DFT results

amorphous indium-gallium oxide (1:1 In:Ga), metal with a share of the trapped electrons at an O vacancy (charge 0) by r²SCAN ΔSCF (remark: not checked against measurements; a learned potential made the glass; some sites may ionize in a larger cell; some sites aren't minima in HSE06; some sites include a lasting rearrangement of the glass) → avg. ΔBE(Ga 2p) (14 Ga sites, vs. mean Ga BE of the defect-free film) -0.43 eV, lowest Ga 2p chemical shift from the mean gallium binding energy in the defect-free film (14 sites where the atom is gallium) -1.03 eV, highest gallium 2p binding-energy shift among the 14 sites occupied by gallium, with that element's mean in the defect-free film taken as zero -0.13 eV, 1σ spread of the Ga 2p core-level binding-energy shift over 14 sites where that atom is Ga 0.25 eV, mean Ga 2p core-level binding-energy shift over the 11 sites bonded to 3 O (relative to the Ga mean in the defect-free film) -0.41 eV, mean Ga 2p core-level binding-energy shift over the 3 sites bonded to 4 O (relative to the Ga mean in the defect-free film) -0.53 eV
the gas-phase dissociative ionization e⁻ + MoCl5(SH) → MoCl5 + SH⁺ + 2 e⁻ by PBE0-D3(BJ)//ωB97X-D3(BJ) (remark: not checked against measurements) → thermodynamic energy threshold E$_{thr}$ at 0 K 11.11 eV
NiSi2 (Fm-3m) by DFT (PBEsol) → cell parameter a 5.390 Å [experiment: a = 5.395 Å (fluorite)]
α-alumina, Bi atom occupying an Al lattice site, charge +2, atom: O with 3 Al at 1.87 to 2.05 Å and 1 Bi at 2.01 Å, 2.0 Å from the defect by HSE06 ΔSCF on r²SCAN geometries (remark: such values missed their lab check) → O 1s XPS chemical shift relative to the defect-free host 1.57 eV
amorphous form of Ga$_2$O$_3$, Ga atom (bonded to 5 O; 2.91 Å from the defect) (the higher in coupling of 2 such) at an O vacancy holding two H (charge 0; as two H on metals; the missing O was bonded to 3 Ga; nearest metals Ga at 1.6 Å, Ga at 1.8 Å, Ga at 2.7 Å, Ga at 2.8 Å and Ga at 3.4 Å) by r2SCAN meta-GGA (remark: such values missed their lab check; a learned potential made the glass) → C_Q(⁷¹Ga) 17.3 MHz, quadrupolar asymmetry parameter η$_Q$ 0.54
α-quartz SiO2 (P3221), Ga on Si's site next to interstitial H, charge +1, spin 1/2, about C1 symmetry, nucleus: O with 1 Si at 1.70 Å and 1 Ga at 1.91 Å, with the most spin by HSE06 hybrid DFT (remark: HSE06, which gave the structure, may spread the hole too far) → site-projected net spin of p character (PAW sphere) 0.643 electrons
amorphous InGaZnO_x (In/Ga/Zn molar ratio 3/2/1), O atom (neighbours In at 2.05 Å (which has 5 O), In at 2.11 Å (4 O), In at 2.16 Å (5 O), Zn at 2.42 Å (4 O); 2.49 Å from the defect) at an O vacancy holding one H (charge 0; as H on metal; the missing O was bonded to 1 In, 1 Ga and 1 Zn; nearest metals Zn at 1.9 Å, Ga at 1.9 Å, In at 2.2 Å, Ga at 3.3 Å and Ga at 3.8 Å) by LAK on r²SCAN geometries (remark: not checked against measurements; a learned potential made the glass; this form is never the stable one in HSE06) → A$_{iso}$(¹⁷O) -60.7 MHz, principal ¹⁷O HFCC (smallest in magnitude) -47.7 MHz, principal ¹⁷O hyperfine coupling constant of intermediate magnitude -48.0 MHz, ¹⁷O hyperfine principal value (largest in magnitude) -86.5 MHz
MoSi$_2$ (molybdenum disilicide) (No. 139), tin diffusing by the vacancy mechanism, substituting for Si, as a complex with a vacant Si site by optB86b-vdW on r²SCAN geometries (remark: the same calculation in r2SCAN missed its lab check; may not be converged with the cell's size) → diffusion activation energy at constant vacancy concentration 0.27 eV
the gas-phase dissociative electron attachment e⁻ + [MgF2]2 → MgF2⁻ + MgF2 by r²SCAN-D4//ωB97X-D3(BJ) (remark: not checked against measurements) → thermodynamic energy threshold E$_{thr}$ at 0 K 1.78 eV
clean Ru(0001), RuO4 adsorbed on a full inhibitor layer of trimethylamine (bound by NMe3 → C3H8N* + ½ H2; 3.2 per nm²), less one molecule per cell,, 1.57 nm² of surface per supercell by transition-state theory on rev-vdW-DF2//r²SCAN+rVV10 (remark: not checked against measurements; with estimated vibrations) → E$_a$(molecular desorption, 250 °C) in the Arrhenius rate law 4.12 eV, 150 °C rate constant for desorption as the intact molecule, as log10(k/s⁻¹) -31.4, 250 °C rate constant for desorption as the intact molecule, as log10(k/s⁻¹) -22.0, 350 °C rate constant for desorption as the intact molecule, as log10(k/s⁻¹) -15.6
surface reaction SiH$_3$N(CH$_3$)$_2$(a) → SiH$_2$N(CH$_3$)$_2$(a) + H(a) on the Si termination of TiSi(210) (unit cell axes b < c < a) by harmonic transition-state theory on optB88-vdW//rev-vdW-DF2 (remark: the same calculation in rev-vdW-DF2 missed its lab check on barriers) → lg(k$_{fwd}$/s⁻¹) at 200 °C 12.9, lg(k$_{fwd}$/s⁻¹) at 300 °C 13.0, lg(k$_{fwd}$/s⁻¹) at 400 °C 13.1, log10 k$_b$ (s⁻¹ per site, unit coverages) at 300 °C 11.0, log10 of the reaction probability per incident gas molecule at 300 °C 0.0
a Si vacancy near the interface of SiO2 on the polar faces of 4H-SiC (model 4), 3.8 Å into the 4H-SiC from interface 2, the C face, (000-1), of 4H-SiC against SiO2, at a site bonded to 4 C, Fermi level at the VBM of 4H-SiC, against Si by r2SCAN meta-GGA (remark: one site in one model; not checked against measurements) → formation energy of the defect with charge q = -1 8.57 eV, formation energy of the defect with charge q = -2 10.52 eV, formation energy of the defect with charge q = -3 12.94 eV, formation energy of the defect with charge q = -4 15.85 eV
monoclinic (P21/c) HfO2 with B on 6.25% of the cation sites and compensating vacancies on 1.56% of the O sites, stress-free, one quasi-random Hf30B2O63 cell by r²SCAN+rVV10 → effective coordination of B atoms 3.0, average bond length l$_{av}$ of B 1.384 Å, effective coordination of Hf atoms 6.6, average bond length l$_{av}$ of Hf 2.122 Å, effective coordination of O atoms 3.1, average bond length l$_{av}$ of O 2.050 Å
wz-AlN with a cation-site B concentration of 4.17%, (0001)-oriented film at -1% biaxial strain, single Al$_{46}$B$_2$N$_{48}$ special quasirandom structure, monodomain by r²SCAN+rVV10 (remark: not checked against measurements) → elastic constant C$_{11}$ 436 GPa, elastic constant C$_{12}$ 158 GPa, elastic constant C$_{13}$ 111 GPa, elastic constant C$_{33}$ 421 GPa, elastic constant C$_{44}$ 121 GPa
AlN (aluminum nitride), As$_{N}$ center, charge +2, spin 1, about Cs symmetry, nucleus: N with 4 Al at 1.84 to 1.90 Å, 3.28 Å from the atom with the most spin, mean of 2 alike by r²SCAN on HSE06 geometries (remark: in a test radical the isotropic part was over 25% off the all-electron value) → ¹⁴N isotropic hyperfine coupling constant 2.95 MHz, nitrogen-14 anisotropic hyperfine parameter (A∥ − a)/2 1.59 MHz
O vacancy near the interface of monoclinic HfO$_2$(001) on amorphous SiO$_2$, interface 2, depth 0.6 Å into a-SiO$_2$, CN(Hf) = 1, CN(Si) = 1 by HISS (remark: one site in one model; not converged with the cell's size; the same calculation in HSE06 missed its lab check) → E$_t$ − E$_V$ (+2/0, m-HfO$_2$) 4.22 eV
gas-phase EI fragmentation pathway Al(SiH3)Cl2 + e⁻ → [AlCl2]⁺ + SiH3 + 2e⁻ by CCSD(T)//ωB97X-D3(BJ) (remark: not checked against measurements) → thermodynamic energy threshold E$_{thr}$ at 0 K 10.86 eV
an O vacancy near the interface of SiO2 on Si(001) (model 2), 5.2 Å into the amorphous SiO2 from interface 1, at a site bonded to 2 Si, Fermi level at the VBM of Si, against O2 molecules by r2SCAN meta-GGA (remark: one site in one model; not checked against measurements) → formation energy of the defect with charge q = +2 7.67 eV, formation energy of the defect with charge q = +1 7.85 eV, formation energy of the defect with charge q = 0 5.92 eV
CH$_3$CH$_2$CHC/Pt(111) by optB88-vdW//rev-vdW-DF2 (remark: the same calculation in rev-vdW-DF2 missed its lab check) → formation energy (reference species: CH$_4$(g), H$_2$(g)) 2.53 eV
interstitial O in amorphous InGaZnO4 (cooled at 270 K/ps), at a site where it rests at charge 0 as a peroxide ion, with O bonded to Zn at 1.91 Å, Zn at 1.98 Å, and O bonded to Ga at 1.91 Å, Zn at 2.16 Å, Fermi level at the conduction band minimum, against ½O2 by HISS (remark: a learned potential made the glass; not checked against measurements, and a related check on crystals missed; a single hole may be bound too weakly; one site in one model) → formation energy at charge -1 -0.66 eV
CH$_2$CCHCC_ad → CHCCHCC_ad + H_ad on the (010) facet of ScSi terminated by both Sc and Si (axis lengths c < a < b) by r²SCAN+rVV10//rev-vdW-DF2 (remark: not checked against measurements) → ΔE of reaction with adsorbates at infinite separation 0.13 eV
the reaction Ti(CH3CH(CH3)O)2(NH)* → Ti(CH3CH(CH3)O)2N* + H* on N/Ti-terminated TiN(100) by harmonic transition-state theory on RPBE//rev-vdW-DF2 → lg(k$_{fwd}$/s⁻¹) at 200 °C -1.7, lg(k$_{fwd}$/s⁻¹) at 300 °C 0.7, lg(k$_{fwd}$/s⁻¹) at 400 °C 2.4, log10 k$_b$ (s⁻¹ per site, unit coverages) at 300 °C 6.4
H interstitial in amorphous In-Ga-Zn-O (In:Ga:Zn = 2:1:2), average over 6 sites with 2 In and 1 Zn in the first cation shell of the hydroxyl O by HSE06 hybrid DFT (remark: a learned potential made the glass; not checked against measurements) → smallest single-jump barrier for the proton to move to another O, charge +1 0.85 eV
hcp Ru(0001) / Lu-terminated C15 Al2Lu(111) junction, stacking listed from the bottom, 4:1 coincidence supercell, up to 0.4% strain, close-packed rows aligned by r2SCAN meta-GGA (remark: this method missed its lab check; an idealized interface) → Ru/Al$_2$Lu work of adhesion, Ru lower and Al$_2$Lu upper 4.26 J m⁻²
W(110)-(2×1)-O (0.5 ML, threefold hollow sites), reaction H2 → H* + H* (on the surface's metal atoms), 1.13 nm² of surface per supercell by optB88-vdW//r²SCAN+rVV10 (remark: r2SCAN+rVV10 missed its lab check on barriers) → activation barrier relative to the adsorbed state 0.13 eV, energy of the transition state with respect to the separated reactants 0.05 eV
single Ag atom on unsupported 1H-phase MoSe$_2$ monolayer with a Mo vacancy and three of the Se atoms bonded to it also missing, cut from the upper face by r²SCAN+rVV10 (remark: not checked against measurements; leaving the opening costs more) → through-sheet diffusion barrier from above, starting at the landing site 0.20 eV, E$_b$(bottom→top) through the sheet, referenced to the landing site 0.11 eV, energy barrier for passing through the monolayer from its lowest-energy site 0.27 eV
short-circuited WN(0001)/ZrO$_2$(111)/WN(0001) capacitor with a polar Pca2_1 film and W-terminated electrodes, 6 cation planes thick, NiAs-type WN strained to fit the film, abrupt single-domain model, polarization counted from cubic fluorite, at the interface that the polarization points away from by r²SCAN+rVV10 (remark: not checked against measurements) → number of contacts per unit area between film O and electrode W atoms 15.3 per nm², shortest contact distance between film O and electrode W atoms 1.98 Å, mean contact distance between the film's oxygen and the electrode's tungsten atoms 2.18 Å, number of contacts per unit area between film Zr and electrode W atoms 32.8 per nm², shortest contact distance between film Zr and electrode W atoms 3.00 Å, mean contact distance between the film's zirconium and the electrode's tungsten atoms 3.42 Å
bare (-111) surface of monoclinic ZrO$_2$, top Zr atom (originally bonded to 6 O) carrying 3 CH3COO (the surface has 3 H on its O atoms), periodic surface cell, 1.33 nm² in area by r²SCAN+rVV10 (remark: a state may be metastable) → Bader partial charge on the zirconium atom 2.72 e, combined Bader charge of the ligands -2.25 e, displacement of the Zr atom toward the vacuum 0.10 Å, shortest Zr–surface bond length 2.08 Å, residual coordination number of the Zr atom to the surface 5
gas-phase reaction Y(SMe)3 → Y(SMe)2 + SMe by ωB97M-V//PBE0-D3(BJ) (remark: not checked against measurements) → ΔH$_{diss}$(298 K) of the bond 376.4 kJ mol⁻¹, reaction free energy at 298 K and 1 bar 325 kJ mol⁻¹, reaction free energy at 500 K and 1 bar 287 kJ mol⁻¹, reaction free energy at 700 K and 1 bar 248 kJ mol⁻¹
Al$_3$Sc (scandium trialuminide) (No. 221), silicon diffusing by the vacancy mechanism, substituting for Al, as a complex with a vacant Al site by optB86b-vdW on r²SCAN geometries (remark: not checked against measurements; activation energies built on it missed their lab check) → migration energy for three-dimensional diffusion 1.03 eV, E$_{saddle}$,max (solute hops) − E$_{min}$ (solute–vacancy pair) 0.98 eV
Cl dopant at the O site of amorphous In-Ga-O with cation ratio In:Ga = 1:5, at the oxygen site whose three bonds to gallium measured 1.83, 1.95 and 1.95 Å before defect formation by HISS (remark: a learned potential made the glass; not checked against measurements; one site in one model) → reaction energy for filling the oxygen vacancy with ½Cl$_2$ (charge state 0 → +1, Fermi level at the CBM, negative if favorable) -2.17 eV, reaction energy for filling the oxygen vacancy with ½Cl$_2$ (charge state +2 → +1, Fermi level at the CBM, negative if favorable) -2.67 eV
OH-terminated a-WO$_3$ (4.1 OH/nm²) as a model for tungsten native oxide, reaction Ru(tmm)(CO)3 → Ru(tmm)(CO)2* + CO (Ru(tmm)(CO)3 = tricarbonyl(trimethylenemethane)ruthenium) at a full inhibitor layer of acetic acid (bound by AcOH + OH* → C2H3O2* + H2O; 3.4 per nm²), in-plane cell area 1.46 nm², pressure of the gas 10 Pa by transition-state theory on r²SCAN+rVV10 (remark: not checked against measurements; one patch of a glass that a learned potential made; with estimated vibrations) → activation energy from the local Arrhenius slope for gaseous product desorption at 250 °C 0.33 eV, log₁₀ of the Arrhenius prefactor for desorption of the gaseous reaction product, in s⁻¹, at 250 °C 14.1, log10 of the desorption rate constant of the gaseous product in s⁻¹ at 250 °C 10.9